First-principles data

ωB97M-V//r2SCAN+rVV10 gives the reaction Mo(CO)6 → Mo(CO)5* + CO at a full inhibitor layer of trimethoxy(phenyl)silane (bound by SiPh(OMe)3 + H* → SiC8H11O2* + CH4O; 1.8 per nm²), less one molecule per cell, on amorphous Al2O3 surface bearing 7.2 OH groups per nm² (simulation cell cross-section 1.11 nm²) (remark: not checked against measurements; one patch of a glass that a learned potential made; the slab has a lower form) a transition-state energy relative to the separated reactants of 0.34 eV, an activation barrier from the adsorbed state of 1.20 eV, a final-state energy with products adsorbed, relative to reactants at infinite separation of -0.31 eV and a reaction energy to the fully separated products, referenced to the separated reactants of -0.25 eV.
transition-state theory on r2SCAN+rVV10 gives the reaction Mo(CO)6 → Mo(CO)5* + CO on low-cristobalite SiO2(101) carrying 4.9 surface-bound NH2 species per nm² (1.63 nm² slab cell, gas phase at 10 Pa) (remark: this method missed its lab check on sticking probabilities; the slab has a lower form; the surface is metastable, as it has a lower form) an Arrhenius activation energy of the reaction from the adsorbed state at 250 °C of 1.10 eV, a log10(ν / s⁻¹) of the reaction out of the adsorbed state at 250 °C of 12.7, a log10 of the rate constant from the adsorbed state in s⁻¹ at 250 °C of 2.1, a log10 kr (reverse reaction, kr in s⁻¹) at 250 °C of 6.1 and a log10 of the reaction probability at 250 °C of -10.6.
r2SCAN+rVV10 gives the reaction Hf(MeCp)2Me2 → HfC12H13* + H* + CH3* + CH3* (in which further bonds part too; Hf(MeCp)2Me2 = dimethylbis(methylcyclopentadienyl)hafnium) on bare Mo(110) (1.12 nm² cell) (remark: this method missed its lab check on barriers; a higher saddle may lie on the way; crowded by its periodic images; other bonds change too) a transition-state energy relative to the separated reactants of -2.49 eV and a highest barrier measured from an on-path minimum of 0.25 eV.
transition-state theory on rev-vdW-DF2//r2SCAN+rVV10 gives the reaction MoF6 → MoF5(Cl)* + F* (in which the surface's Si-Cl bond parts, with what it took from the surface in brackets) on Cl/NH-terminated β-Si3N4(0001) (6.0 Cl nm⁻², 6.0 NH nm⁻²) (1.50 nm² slab cell, gas phase at 10 Pa) (remark: this method missed its lab check on sticking probabilities; a product has no bond to the surface, and might desorb) a log10(net TOF / s⁻¹) at 150 °C, without competing reactions of -19.8, a log10(net TOF / s⁻¹) at 250 °C, without competing reactions of -16.1, a log10(net TOF / s⁻¹) at 350 °C, without competing reactions of -13.5 and a log10(net TOF / s⁻¹) at 450 °C, without competing reactions of -11.7.
transition-state theory on rev-vdW-DF2//r2SCAN+rVV10 predicts that MoCl5 adsorbed on a full inhibitor layer of acetylacetone (enol) (bound by Hacac + OH* → C5H7O2* + H2O; 3.3 per nm²) on amorphous HfO2 with 6.7 OH per nm² (1.19 nm² cell, gas at 10 Pa) (remark: not checked against measurements; an electron may have moved between the precursor and the surface; one patch of a glass that a learned potential made; the adsorbed precursor is ionized, so this holds only at about one per cell; with estimated vibrations) has a lg θeq for molecular adsorption at 400 °C, with no reactions considered of -7.1.
transition-state theory on optB88-vdW//r2SCAN+rVV10 gives the reaction [C5H4N]* + MoO2Cl2 → Cl* + [C5H4N]MoO2Cl* at a full inhibitor layer of pyridine (bound by pyridine → C5H4N* + ½ H2; 4.2 per nm²) on bare platinum(111) (1.67 nm² slab cell, gas phase at 10 Pa) (remark: not checked against measurements; an unconfirmed saddle; the adsorbed precursor is ionized, so this holds only at about one per cell; with estimated vibrations) a log10 of the rate constant from the adsorbed state in s⁻¹ at 400 °C of -2.4.
r2SCAN+rVV10 predicts that the reaction C4H10N* → C4H9N + H* at a full inhibitor layer of butylamine (bound by BuNH2 → C4H10N* + ½ H2; 2.5 per nm²) on bare ruthenium(0001) (simulation cell cross-section 1.57 nm²) has a transition-state Bader charge of the reacting N atom of -1.06 e and a transition-state Bader charge of the reacting H atom of -0.03 e.
transition-state theory on r2SCAN+rVV10 predicts that the reaction Ru(dmbd)(CO)3 → Ru(dmbd)(CO)2* + CO (Ru(dmbd)(CO)3 = tricarbonyl(2,3-dimethylbutadiene)ruthenium) on Si(100)-2×1 fully covered by H–Si–Si–OH dimers with the same orientation along the row (1.18 nm² slab cell, gas phase at 10 Pa) (remark: not checked against measurements; with estimated vibrations) has an Ea,des of the gaseous product at 250 °C (Arrhenius) of 0.09 eV, a log10 of the product desorption prefactor in s⁻¹ (250 °C) of 13.3 and a base-10 logarithm of the product desorption rate constant in s⁻¹ at 250 °C of 12.4.